Calculated properties

trigonal Ba3 Mn1 O8 Ti2 (P3̄m1, trigonal)
functional: r2SCAN+U
energy separation to the next valence band of the same spin: 0.00 eV
ΔE to VB top of opposite spin: 1.32 eV